Calculated properties

PET-OMAD-S (machine-learned potential) run on ZrSeTe, two-dimensional crystal (remark: without LO-TO splitting) finished: maximum zone-center phonon frequency (no LO-TO splitting) = 241 cm-1
r2SCAN run on ordered Si1.5Ge0.5Ga in F222, #22 finished: heat of formation = 0.34 eV atom⁻¹